At the PET-OMAD-S (machine-learned potential) level, Au2CuIn (space group I-4m2, #119) shows a K_0 of 125 GPa.
When UAs (Fm-3m) is measured, the bulk modulus is 90 GPa. According to DFT-PBEsol, rock-salt uranium arsenide has a K_0 of 99 GPa.
According to PET-OMat-S (machine-learned potential), Ti2CuAl (space group Pmmm, #47) has a K_0 of 115 GPa.
At the MACE-MPA-0+D3(BJ) (machine-learned potential) level, Mg2Cd2S3Te (space group R3m) shows a K_0 of 49 GPa.
According to PET-OMat-S (machine-learned potential), Mg3La3Pt2Ag (space group P-62m, #189) has a K_0 of 59 GPa.
According to DFT-PBEsol, MnPbSb2O8 (space group Cmmm, #65) has a K_0 of 136 GPa.
At the DFT-PBEsol level, TiNb3Ga4 (space group Pmm2, #25) shows a K_0 of 160 GPa.
According to DFT-r2SCAN, LaHg2Tl (space group Fm-3m, #225) has a K_0 of 55 GPa.
According to DFT-PBEsol, FeNiSn (space group F-43m) has a K_0 of 129 GPa.
At the MACE-MPA-0 (machine-learned potential) level, TiAlV2Pd12 (space group I4/mmm, #139) shows a K_0 of 175 GPa.
According to HISS, TiNb15 (space group Pm-3m, #221) has a K_0 of 182 GPa.
At the MACE-MPA-0 (machine-learned potential) level, Sr2CoZnO2S2 (space group P3m1, #156) shows a K_0 of 57 GPa.
According to MACE-MPA-0 (machine-learned potential), Ca2MgHgBi4 (space group I-4m2) has a K_0 of 35 GPa.
According to SevenNet-0 (machine-learned potential), HfZrW2C2N2 (space group C2/m, #12) has a K_0 of 278 GPa.
According to DFT-PBEsol, Ca5Sc3 (space group Cmmm, #65) has a K_0 of 26 GPa.
According to PET-OMat-S (machine-learned potential), Ba5Mg (space group Cmmm, #65) has a K_0 of 9 GPa.